formula, system, functional, remark, "lg of the substrate-to-substrate uptake rate ratio, Ru(0001) divided by SiO2, T = 150 °C", "lg of the substrate-to-substrate uptake rate ratio, Ru(0001) divided by SiO2, T = 250 °C"
clean ruthenium (0001) versus OH-terminated amorphous SiO2 (4.1 OH/nm²), "initial uptake of bis(ethylcyclopentadienyl)ruthenium after the inhibitor bis(dimethylamino)dimethylsilane (100 Pa; a full layer wherever it stays), precursor pressure of 10 Pa", transition-state theory on rev-vdW-DF2//r2SCAN+rVV10 (no better than guessing on published processes), "this method missed its lab check on sticking probabilities; first steps on ideal surfaces, not a film's selectivity; one patch of a glass that a learned potential made; the slab has a lower form; this approach missed its lab check on selectivity; uptake on Ru(0001) is rough; uptake on SiO2 may be too high", 30.4, 24.9